Calculated properties

The (011) surface of MoReSi2 (space group P21) was studied in r²SCAN, where its surface energy equals 2.34 J m-2.
the triclinic Sb$_{2}$Br$_{5}$Cl (20-1) surface (space group P1, No. 1) was studied in r²SCAN+rVV10, where its surface energy equals 0.11 J m-2.